Zn$_{8}$N$_{4}$H$_{3}$F in C222, #21
functional: PET-MAD-S 1.6 (machine-learned potential)
remark: doubtful: the cell and its end members may not have kept one structure
mixing energy relative to Zn$_{2}$NF and Zn$_{2}$NH in the I41/amd structure: -13.45 meV per atom